Simulation summary

CsRbAu2Te2Se4 [No. 5] by PBEsol+D3(BJ) => alloy formation enthalpy from the C2/c parent compounds CsAuTeSe2 and RbAuTeSe2 3.486 meV/atom